Calculations on a hydrogen–germanium defect pair (H_i–Ge_Si) in 4H-CSi (Si site with quasi-cubic stacking, spin magnetic moments of 0 μB in the +1 charge state and 1 μB in the 0 charge state, with the +1 state in a metastable atomic configuration) with HISS (remark: one charge is never the lowest (negative U); from an extrapolated curve; such values missed their lab check) yield an E_rel (q = 0, from the q = +1 geometry) of 1.66 eV.
Calculations on a vanadium atom occupying a titanium lattice site in anatase O2Ti (N↑ − N↓ equivalent to 1 μB at q = 0 and 2 μB at q = -1) with DFT-r2SCAN (remark: from an extrapolated curve; such values missed their lab check) yield an E_rel (q = -1, from the q = 0 geometry) of 0.56 eV and a Huang–Rhys factor S for relaxation in charge state -1 from the geometry of charge state 0 of 10.
With DD-r2SCAN, we obtain for La on Zr's site in monoclinic ZrO2 (P21/c) (net spin 1 μB at charge 0 and 0 μB at charge -1) (remark: the same atoms are lower as another defect; from an extrapolated curve; such values missed their lab check) an E_rel (q = 0, from the q = -1 geometry) of 1.21 eV and a Huang–Rhys factor S for relaxation in charge state 0 from the geometry of charge state -1 of 31.
With DFT-HSE06, we obtain for a substitutional zinc impurity in C (Fd-3m, cubic) (N↑ − N↓ equivalent to 3 μB at q = +1 and 2 μB at q = 0) (remark: the spin is unsure; such values missed their lab check) an E_rel (q = +1, from the q = 0 geometry) of 0.18 eV, a Huang–Rhys factor S for relaxation in charge state +1 from the geometry of charge state 0 of 2.7, an energy of the effective phonon mode at charge +1, 1D configuration coordinate for the +1/0 transition of 67 meV, an E_rel (q = 0, from the q = +1 geometry) of 0.19 eV, a Huang–Rhys factor S for relaxation in charge state 0 from the geometry of charge state +1 of 2.6 and an energy of the effective phonon mode at charge 0, 1D configuration coordinate for the +1/0 transition of 71 meV.
Calculations on an antimony–antimony defect pair (Sb_Si–Sb_Si) in diamond cubic Si (Fd-3m, cubic) (N↑ − N↓ equivalent to 0 μB at q = +2 and 1 μB at q = +1) with DFT-HSE06 (remark: the pair isn't bound at some charges; depends on the cell's size; such values missed their lab check) yield an E_rel (q = +2, from the q = +1 geometry) of 0.01 eV, a Huang–Rhys factor S for relaxation in charge state +2 from the geometry of charge state +1 of 0.46, an energy of the effective phonon mode at charge +2, 1D configuration coordinate for the +2/+1 transition of 26 meV, an E_rel (q = +1, from the q = +2 geometry) of 0.01 eV, a Huang–Rhys factor S for relaxation in charge state +1 from the geometry of charge state +2 of 0.44 and an energy of the effective phonon mode at charge +1, 1D configuration coordinate for the +2/+1 transition of 24 meV.
Calculations on a tin–carbon defect pair (Sn_Hf–C_O) in monoclinic HfO2 (O site with 3 Hf ligands, mean bond length 2.08 Å, net spin moment 1 μB when the charge is +3 and 0 μB when it is +2) with DFT-HSE06 (remark: it has rearranged away from the named sites; one charge is never the lowest (negative U); such values missed their lab check) yield an E_rel (q = +3, from the q = +2 geometry) of 1.19 eV, a Huang–Rhys factor S for relaxation in charge state +3 from the geometry of charge state +2 of 30, an energy of the effective phonon mode at charge +3, 1D configuration coordinate for the +3/+2 transition of 34 meV, an E_rel (q = +2, from the q = +3 geometry) of 1.40 eV, a Huang–Rhys factor S for relaxation in charge state +2 from the geometry of charge state +3 of 31 and an energy of the effective phonon mode at charge +2, 1D configuration coordinate for the +3/+2 transition of 40 meV.
With DFT-HSE06, we obtain for Sb on Ga's site in zinc-blende GaAs (F-43m) (net spin 1 μB at charge +1 and 0 μB at charge 0) (remark: such values missed their lab check) an E_rel (q = +1, from the q = 0 geometry) of 0.19 eV, a Huang–Rhys factor S for relaxation in charge state +1 from the geometry of charge state 0 of 21, an energy of the effective phonon mode at charge +1, 1D configuration coordinate for the +1/0 transition of 8 meV, an E_rel (q = 0, from the q = +1 geometry) of 0.14 eV, a Huang–Rhys factor S for relaxation in charge state 0 from the geometry of charge state +1 of 15 and an energy of the effective phonon mode at charge 0, 1D configuration coordinate for the +1/0 transition of 9 meV.
Calculations on a vacancy–arsenic defect pair (V_Ge–As_Ge) in diamond-cubic Ge (N↑ − N↓ equivalent to 1 μB at q = -2 and 0 μB at q = -3) with DFT-HSE06 (remark: less sure for a partly filled level; such values missed their lab check) yield an E_rel (q = -2, from the q = -3 geometry) of 0.05 eV, a Huang–Rhys factor S for relaxation in charge state -2 from the geometry of charge state -3 of 3.9, an energy of the effective phonon mode at charge -2, 1D configuration coordinate for the -2/-3 transition of 12 meV, an E_rel (q = -3, from the q = -2 geometry) of 0.05 eV, a Huang–Rhys factor S for relaxation in charge state -3 from the geometry of charge state -2 of 4.1 and an energy of the effective phonon mode at charge -3, 1D configuration coordinate for the -2/-3 transition of 13 meV.